Simulation summary

At the DFT (r2SCAN) level, monoclinic CaPbGeO₅ (C2/c, No. 15) shows an electric field gradient Vzz at Ca of 5.94 ×10²¹ V/m², a quadrupole asymmetry parameter for calcium of 0.53, a Ca quadrupolar coupling constant CQ (absolute value) of 5.86 MHz, a frequency of the uppermost Ca NQR line of 1.22 MHz, an electric field gradient Vzz at Pb of -30.9 ×10²¹ V/m² and a quadrupole asymmetry parameter for lead of 0.21.

According to DFT (r2SCAN), rhombohedral Zr₃TiN₄ (R3̄m, No. 166) (remark: metallic, and in good metals electrons carry most of the heat) has a κel at 300 K from the Wiedemann–Franz relation of 34 W/(m·K), a B/G of 1.62, a P-wave velocity VP of 8.41 km s⁻¹, a speed of sound (transverse waves) of 4.89 km s⁻¹, a mean sound velocity vm of 5.43 km s⁻¹, a θD of 717 K and a lower limit of lattice thermal conductivity of 2.0 W/(m·K).